PBEsol run on Y2RuCo (Fm-3m), (110) surface, 9.4 Å film finished: electron work function = 3.56 eV
HSE06 run on Y2Ni6B, (111) film, about 9 Å thick (on the ordered crystal's own axes) finished: electron work function = 3.67 eV
PBEsol run on (11-20)-oriented Zr2Ni3Sn2 surface (R3m, rhombohedral), 10.9 Å thick film finished: electron work function = 4.15 eV
r²SCAN+SOC run on (11-20)-oriented Ca3La2 surface (R-3m, rhombohedral), 7.5 Å thick film finished: electron work function = 2.78 eV
HSE06 run on (10-10)-oriented La3CrAl3Ge2 surface (P-62m, hexagonal), 12.4 Å thick film finished: electron work function = 2.58 eV
HSE06 run on (100)-oriented Ca2Pt2In surface (C2/c, monoclinic), 14.5 Å thick film finished: electron work function = 3.30 eV
HSE06 run on MnPdTe2 (R3m, rhombohedral), sheet, 3-layer (remark: doubtful) finished: electron work function = 5.19 eV
r2SCAN run on (110)-oriented NbMo surface (Pm-3m, cubic), 6.8 Å thick film finished: electron work function = 4.59 eV